| Crystal | Symmetry | Case | Theory | Remark | Result |
|---|---|---|---|---|---|
| quartz (silica) | P3<sub>2</sub>21, #154 | defect pair of a substitutional Ge impurity at the Si site and a substitutional B impurity at the Si site, net spin 1 μB at charge 0 and 0 μB at charge -1 | r2SCAN meta-GGA | from an extrapolated curve; such values missed their lab check | relaxation energy (charge 0, from the geometry of charge -1) 0.63 eV; Huang Rhys factor (charge 0, from the geometry of charge -1) 15 |
| the gas-phase dissociation CrO2(OH)(OtBu) → CrO2(OtBu) + OH | - | - | ωB97M-V//ωB97X-D3(BJ) | not checked against measurements; the double hybrid and the other functionals disagree | bond dissociation energy at 0 K 3.21 eV |
| the reaction Rh(C2H4)2(acac)* → Rh(C2H4)(acac)* + C2H4* on Rh(211) precovered with 7.9 NH per nm² | - | 1.78 nm² cell, acac: acetylacetonate | RPBE//rev-vdW-DF2 | a lower path, on which other bonds change too, may exist; the reactant is unbound in this method, so this means little | activation barrier from the adsorbed reactant 1.75 eV |
| bare (110)-oriented NiAl surface | - | ordered monolayer of the carboxylic acid C11H5F17O2 (R-COOH → RCOO* + ½ H2, R = 1H,1H,2H,2H-perfluorodecyl), 3.46 molecules per nm², 2 per cell | rev-vdW-DF2 | - | number of gauche bonds in the tails 1 per cell; mean number of bonds to the surface 2 per molecule; mean bond length from the molecule's O to the surface's Al 1.90 Å |
| orthorhombic hafnia | Pca2<sub>1</sub>, #29 | defect pair of a substitutional Sc impurity at the Hf site and a substitutional Sc impurity at the Hf site, in its lowest form at each charge | HSE06 hybrid DFT | the pair may not be bound; its two charges lie on unlike sites or axes; not checked against measurements | transition level above valence band (0/-2) 1.33 eV; pressure coefficient of the transition level's height above the valence band (0/-2) -4 meV/GPa; pressure coefficient of the transition level's depth below the conduction band (0/-2) 13 meV/GPa |
| beta-Ga2O3 | C2/m | Mo on Ga's site, charge +1, spin 1, on the Ga site with 6 O at a mean 2.00 Å, about C1 symmetry, nucleus: Mo with 6 O at 1.94 to 2.11 Å, part of the defect and with the most spin | HSE06 hybrid DFT | transition-metal guests' couplings missed their lab check; the orbital term is left out, and may be large | isotropic ⁹⁵Mo hyperfine coupling a 83.9 MHz; axial ⁹⁵Mo hyperfine coupling b (A∥ = a + 2b) -16.6 MHz |
| a-InGaZnO (In:Ga:Zn = 1:4:1) | - | O atom (bonded to 1 In and 2 Zn; 3.90 Å from the defect) at an O vacancy holding two H (charge 0; as two H on metals; the missing O was bonded to 2 Ga and 1 Zn; nearest metals Ga at 1.8 Å, Ga at 2.4 Å, Zn at 2.6 Å, Ga at 3.0 Å and Ga at 3.6 Å) | r2SCAN meta-GGA | not checked against measurements; a learned potential made the glass; includes a lasting rearrangement of the glass; with the core hole its sign may differ | initial-state O 1s binding-energy shift (relative to its element's mean in the defect-free film) -0.82 eV; initial-state O 1s binding-energy shift (relative to the same atom without the defect) 0.05 eV |
| monoclinic ZrO2 | P21/c | C on O's site next to Mg on Zr's site, charge +1, spin 1/2, on the O site with 3 Zr at a mean 2.09 Å, about C1 symmetry, nucleus: O with 1 C at 1.36 Å and 2 Zr at 2.11 to 2.43 Å, 1.36 Å from the atom with the most spin | r2SCAN on HSE06 geometries | this charge is never the stable one | quadrupole coupling eQVzz/h of ¹⁷O -7.43 MHz; net spin on the atom (in its Voronoi cell) 0.101 electrons |
| CH<sub>3</sub>OH adsorbed on the Ru(10-15) surface precovered with 5.9 × 10^14 C<sub>2</sub>H<sub>5</sub>/cm² | - | 1.35 nm² cell | rev-vdW-DF2 | this method missed its lab check on clean surfaces; the layer has a lower arrangement that the search missed; the search may have missed a lower arrangement of the layer | adsorption energy (negative if bound) -0.53 eV; change in adsorption energy from the clean surface (positive if weaker) 0.49 eV |
| HZO | Cmmm, #65 | substitutional Re impurity at the Hf site | DD-RSH-CAM | - | distance from the Re atom to its nearest neighbour, O (charge +3) 1.85 Å; displacement of the Re atom from the lattice site (charge +3) 0.00 Å; distance from the Re atom to its nearest neighbour, O (charge +2) 1.87 Å; displacement of the Re atom from the lattice site (charge +2) 0.00 Å; distance from the Re atom to its nearest neighbour, O (charge +1) 1.95 Å; displacement of the Re atom from the lattice site (charge +1) 0.00 Å |
| amorphous Hf2Si2O5N2 | - | reaction Si-O + HBr → Si-Br + H-O of one molecule with one Si-O bond, at one 1.61 Å bond picked for a low transition state, with the attacked Si bonded to 3 O and 1 N, and the leaving O to 2 Si at an angle of 176° to the bond | r2SCAN on r2SCAN+rVV10 geometries | barely checked against measurements; a learned potential made the glass; probably about 0.2 eV too low, to judge by coupled cluster on molecules; the search is unsure in glasses with a metal; the attacked bond doesn't fully break | transition-state energy (relative to the free gas and the empty glass) 1.59 eV |
| amorphous InGaZnO4 | - | O atom (bonded to 3 In and 1 Zn; 3.73 Å from the defect) at interstitial H (charge +1; as a hydroxyl; nearest metals Zn at 2.6 Å, In at 2.6 Å, Ga at 2.6 Å, In at 2.7 Å and Zn at 2.8 Å) | r2SCAN meta-GGA | not checked against measurements; a learned potential made the glass; includes a lasting rearrangement of the glass; without the cell's charged background, about 0.2 eV higher per unit of positive charge; with the core hole its sign may differ | initial-state O 1s binding-energy shift (relative to its element's mean in the defect-free film) -0.04 eV; initial-state O 1s binding-energy shift (relative to the same atom without the defect) -0.02 eV |